DFT results

[HSE06] LaBO3 [Pnma]: birefringence at 193 nm on HSE06's bands = 0.135, refractive index at 193 nm on HSE06's bands = 2.12
[HSE06] alpha-Ga2O3 [R-3c]: birefringence at 193 nm on HSE06's bands = 0.063, refractive index at 193 nm on HSE06's bands = 2.15
[HSE06] Cs3MnF7 [P4/mbm]: birefringence at 193 nm on HSE06's bands = 0.031, refractive index at 193 nm on HSE06's bands = 2.00
[HSE06] La3TbO6 [R-3]: birefringence at 193 nm on HSE06's bands = 0.038, refractive index at 193 nm on HSE06's bands = 2.60
[HSE06] Sr3AlSb3 [Cmce]: birefringence at 193 nm on HSE06's bands = 0.105, refractive index at 193 nm on HSE06's bands = 1.19
[HSE06] cubic BaTiO3 [Pm-3m]: birefringence at 193 nm on HSE06's bands = 0.000, refractive index at 193 nm on HSE06's bands = 1.62
[HSE06] elpasolite Cs2NaScF6 [Fm-3m]: birefringence at 193 nm on HSE06's bands = 0.000, refractive index at 193 nm on HSE06's bands = 1.61
[HSE06] LiCa3RuO6 [R-3c]: birefringence at 193 nm on HSE06's bands = 0.096, refractive index at 193 nm on HSE06's bands = 2.40